Relaxed structures from a DFT study of the recoil ejection of H2O from the surface of a rearranged form of bare monoclinic HfO2(001), then modified (added HCl: 11.4 per nm²)

They can include metastable forms, forms that only their symmetry keeps from distorting, and reference structures, such as a clean host or a free molecule. Many lattices were held, and may come from another functional. Learned potentials proposed many of the starting structures, and made any amorphous part.

A slab (12 Cl, 12 H, 32 Hf and 64 O atoms), relaxed in r2SCAN with the first 24 atoms held:
120
Lattice="10.179 0 0 0 10.3684 0 0 0 28.8" pbc="T T F"
O 4.043 3.686 2
O 9.132 3.686 2
O 4.043 8.87 2
O 9.132 8.87 2
O 1.29 1.035 2.263
O 6.38 1.035 2.263
O 1.29 6.219 2.263
O 6.38 6.219 2.263
Hf 2.806 4.949 2.895
Hf 7.896 4.949 2.895
Hf 2.806 10.133 2.895
Hf 7.896 10.133 2.895
Hf 0.106 2.399 3.099
Hf 5.196 2.399 3.099
Hf 0.106 7.583 3.099
Hf 5.196 7.583 3.099
O 1.55 3.67 3.667
O 6.64 3.67 3.667
O 1.55 8.854 3.667
O 6.64 8.854 3.667
O 3.633 1.3 3.998
O 8.723 1.3 3.998
O 3.633 6.484 3.998
O 8.723 6.484 3.998
O 9.021 3.975 4.539
O 3.932 3.974 4.564
O 3.917 9.156 4.588
O 9.012 9.169 4.566
O 0.855 1.617 5.012
O 5.952 1.604 4.999
O 0.865 6.802 4.998
O 5.955 6.79 4.991
Hf 2.487 2.804 5.443
Hf 7.568 2.816 5.435
Hf 7.564 7.995 5.437
Hf 2.467 8 5.468
Hf 4.75 0.22 5.823
Hf 9.833 0.23 5.829
Hf 4.758 5.404 5.817
Hf 9.844 5.394 5.796
O 1.262 4.197 6.247
O 6.355 4.203 6.252
O 6.318 9.341 6.286
O 1.247 9.384 6.277
O 3.18 1.278 6.715
O 8.252 1.304 6.737
O 8.28 6.479 6.72
O 3.169 6.475 6.755
O 3.594 3.816 7.112
O 8.724 3.841 7.054
O 8.678 9.005 7.098
O 3.581 9.003 7.186
O 0.393 0.932 7.714
O 5.528 0.953 7.67
O 0.423 6.136 7.665
O 5.512 6.151 7.662
Hf 2.078 4.961 8.037
Hf 7.2 4.964 8.063
Hf 2.045 10.143 8.092
Hf 7.161 10.143 8.053
Hf 9.342 7.534 8.413
Hf 4.316 2.365 8.452
Hf 9.373 2.447 8.455
Hf 4.321 7.528 8.486
O 5.931 3.573 8.837
O 0.866 3.578 8.868
O 0.848 8.674 8.899
O 5.89 8.792 8.969
O 2.695 1.355 9.295
O 7.718 6.604 9.316
O 7.891 1.271 9.385
O 2.71 6.439 9.44
O 8.276 3.894 9.544
O 8.319 9.163 9.633
O 3.326 3.92 9.702
O 3.141 9.029 9.786
O 5.157 1.769 10.306
O 5.09 6.745 10.314
O 10.112 6.789 10.295
O 10.177 1.714 10.414
H 3.781 9.421 10.433
Hf 1.746 2.675 10.516
Hf 6.866 2.902 10.586
Hf 6.795 7.901 10.627
Hf 1.574 7.874 10.7
H 9.696 6.046 10.755
H 4.986 0.984 10.862
Hf 8.954 0.194 11.03
Hf 3.799 5.394 11.089
O 5.595 4.278 11.479
O 1.778 4.549 11.484
O 0.716 9.587 11.454
O 7.374 1.253 11.791
Cl 5.162 9.481 11.916
O 2.91 7.089 12.037
O 8.147 8.878 11.982
H 6.068 4.807 12.167
H 1.246 4.756 12.268
H 1.091 9.976 12.269
Cl 8.636 3.843 12.48
Cl 2.616 1.744 12.597
H 7.154 1.266 12.746
Cl 6.844 6.562 12.834
H 8.148 8.67 12.924
Cl 0.314 6.951 13.285
Cl 9.608 0.754 13.618
Cl 3.84 4.91 13.676
Hf 2.621 7.1 14.072
H 5.434 7.231 14.096
H 1.426 2.878 14.15
O 0.744 3.436 14.582
O 4.669 7.652 14.57
H 4.823 8.611 14.585
Cl 2.353 9.369 14.639
Cl 6.556 2.141 14.657
Hf 8.818 2.867 14.901
H 1.168 4.153 15.106
Cl 8.482 4.985 15.786
Cl 1.954 6.006 16.087
Cl 9.308 1.751 16.876
